Calculated properties

When the (11-20) surface of CrNi3 (space group P-6m2) (7.4 Å film) is calculated with MEAM (force field), the surface energy γ is 1.97 J/m^2.